DFT-HSE06 predicts that La2AgF8 [C2/m] (remark: without LO-TO splitting) has a highest optical phonon frequency at Γ of 443 cm^-1.
SevenNet-l3i5 (machine-learned potential) predicts that Pb4Se2STe [Cmmm] (remark: without LO-TO splitting) has a highest optical phonon frequency at Γ of 158 cm^-1.